## reactant complex of the gas-phase ligand exchange Cu(acac)2 + AlCl3 → Cu(acac)Cl + Al(acac)Cl2, doublet; acac: acetylacetonate
ωB97M-V//ωB97X-D3(BJ) results
remark: not checked against measurements
enthalpy change from the free reactants at 298 K: -166.7 kJ/mol

## reactant complex of the gas-phase abstraction Ru(C2H5)Cp(CO)2 + OH → Ru(CH3CH)Cp(CO)2 + H2O, doublet state
ωB97M-V//ωB97X-D3(BJ) results
remark: not checked against measurements
enthalpy change from the free reactants at 298 K: -11.5 kJ/mol

## the product complex of the gas-phase reaction WCl5 + SiH(NH2)3 → WHCl4 + SiCl(NH2)3, doublet; second reactant: a molecular model of a hydride on nitride; surface modeled: silicon nitride
PW6B95-D3(BJ)//ωB97X-D3(BJ) results
remark: not checked against measurements; strong spin-orbit coupling is left out
enthalpy change from the free reactants at 298 K: -122.6 kJ/mol

## gas-phase complex formed between HfCl₄ and cyclic OSiH₂OSiH₂OSiH₂ before they react to yield Hf(OSiH₂OSiH₂OSiH₂Cl)Cl₃, singlet; second reactant: a molecular model of a siloxane ring of three Si; surface modeled: silica
r2SCAN-D4//ωB97X-D3(BJ) results
remark: not checked against measurements
enthalpy change from the free reactants at 298 K: -39.9 kJ/mol

## intermediate local minimum on the PES of the gas-phase insertion MoOCl₃ + SiCl₂ → MoO(SiCl₃)Cl₂, doublet, with both the old and the new bonds
r2SCAN-D4//ωB97X-D3(BJ) results
remark: not checked against measurements
enthalpy change from the free reactants at 298 K: -134.2 kJ/mol

## the product complex of the gas-phase ligand exchange Ru(C2H5)Cp(CO)2 + AlCl3 → RuCpCl(CO)2 + Al(C2H5)Cl2, singlet
ωB97M-V//ωB97X-D3(BJ) results
remark: not checked against measurements
enthalpy change from the free reactants at 298 K: -80.6 kJ/mol

## gas-phase encounter complex of MoO₂Br₂ and SiF(OSiH₃)₃ leading to MoO₂BrF and SiBr(OSiH₃)₃, singlet; second reactant: a molecular model of a fluoride; surface modeled: silica
r2SCAN-D4//ωB97X-D3(BJ) results
remark: not checked against measurements
enthalpy change from the free reactants at 298 K: -30.3 kJ/mol

## prereaction complex for gas-phase formation of CuH(CH₃O)Cl from CuCl and CH₃OH by oxidative addition (OA), singlet state
PBE0-D3(BJ)//ωB97X-D3(BJ) results
remark: not checked against measurements
enthalpy change from the free reactants at 298 K: -114.6 kJ/mol

## association complex formed by MoCl₄ and SiH₂I₂ in the gas phase before they exchange ligands to yield MoCl₃I and SiH₂ClI, triplet electronic state
PBE0-D3(BJ)//ωB97X-D3(BJ) results
remark: not checked against measurements
enthalpy change from the free reactants at 298 K: -21.9 kJ/mol

## the product complex of the gas-phase silylation Ir(EtCp)(chd) + SiH4 → Ir(SiH3)(chd) + EtCpH, singlet; EtCpH: 1-ethylcyclopentadiene, chd: 1,3-cyclohexadiene
ωB97M-V//ωB97X-D3(BJ) results
remark: not checked against measurements
enthalpy change from the free reactants at 298 K: -23.5 kJ/mol

## ligand-transfer intermediate in the gas-phase reaction CoCl₂ + Al(CH₃)₃ → Co(CH₃)Cl + Al(CH₃)₂Cl, quartet, with both the old and the new bonds
PBE0-D3(BJ)//ωB97X-D3(BJ) results
remark: not checked against measurements
enthalpy change from the free reactants at 298 K: -133.4 kJ/mol

## an intermediate of the gas-phase ligand exchange NbBr5 + Al(CH3)2Cl → NbBr4Cl + Al(CH3)2Br, singlet, with both the old and the new bonds
PW6B95-D3(BJ)//ωB97X-D3(BJ) results
remark: not checked against measurements
enthalpy change from the free reactants at 298 K: -94.5 kJ/mol